gas-phase dissociative electron attachment e⁻ + La(allyl)3 → La(allyl)2 + allyl⁻; PBE0-D3(BJ)//ωB97X-D3(BJ) (remark: not checked against measurements); thermodynamic threshold (T = 0 K) 2.46 eV
the gas-phase dissociative ionization e⁻ + Pt(CO)3(PH3) → Pt(CO)3 + PH3⁺ + 2 e⁻; CCSD(T)//ωB97X-D3(BJ) (remark: not checked against measurements); thermodynamic threshold (T = 0 K) 10.48 eV
the gas-phase ion-pair formation e⁻ + CoCp(NMe3) → Co(NMe3)⁺ + Cp⁻ + e⁻; PBE0-D3(BJ)//ωB97X-D3(BJ) (remark: not checked against measurements); thermodynamic threshold (T = 0 K) 7.40 eV
gas-phase dissociative electron attachment e⁻ + Mg(SiMe3)2 → Mg(SiMe3) + SiMe3⁻; r2SCAN-D4//ωB97X-D3(BJ) (remark: not checked against measurements); thermodynamic threshold (T = 0 K) 1.37 eV
gas-phase ion-pair formation e⁻ + Zr(OMe)4(PH3) → Zr(OMe)3(PH3)⁺ + OCH3⁻ + e⁻; PBE0-D3(BJ)//ωB97X-D3(BJ) (remark: not checked against measurements); thermodynamic threshold (T = 0 K) 7.77 eV
the gas-phase dissociative ionization e⁻ + FeCp(SiH3)(CO) → Fe(SiH3)(CO)⁺ (rearranged) + Cp + 2 e⁻; ωB97M-V//ωB97X-D3(BJ) (remark: not checked against measurements; a ground state's spin is unsure; spin-contaminated); thermodynamic threshold (T = 0 K) 10.70 eV
gas-phase dissociative ionization e⁻ + SnCl3(NMe2) → SnCl2(NMe2) + Cl⁺ + 2 e⁻; CCSD(T)//ωB97X-D3(BJ) (remark: not checked against measurements); thermodynamic threshold (T = 0 K) 16.26 eV
gas-phase dissociative electron attachment e⁻ + GeHEt3 → GeEt3 + H⁻; CCSD(T)//ωB97X-D3(BJ) (remark: not checked against measurements); thermodynamic threshold (T = 0 K) 2.93 eV
gas-phase PH3⁺ formation via e⁻ + Cr(CO)4(PH3) → Cr(CO)4 + PH3⁺ + 2e⁻; B2GP-PLYP-D3(BJ)//ωB97X-D3(BJ) (remark: not checked against measurements); thermodynamic threshold (T = 0 K) 11.35 eV
gas-phase dissociative electron attachment e⁻ + MgCp(NEt2) → Mg(NEt2)⁻ + Cp; PBE0-D3(BJ)//ωB97X-D3(BJ) (remark: not checked against measurements); thermodynamic threshold (T = 0 K) 2.50 eV
gas-phase ion-pair formation e⁻ + Ru(MeCp)(NH2) → Ru(MeCp)⁺ + NH2⁻ + e⁻; CCSD(T)//ωB97X-D3(BJ) (remark: not checked against measurements; some of this molecule's thresholds have a large triples correction); thermodynamic threshold (T = 0 K) 8.93 eV
gas-phase dissociative ionization e⁻ + Te(OiPr)2 → Te(OiPr)⁺ + OiPr + 2 e⁻; PBE0-D3(BJ)//ωB97X-D3(BJ) (remark: not checked against measurements); thermodynamic threshold (T = 0 K) 10.31 eV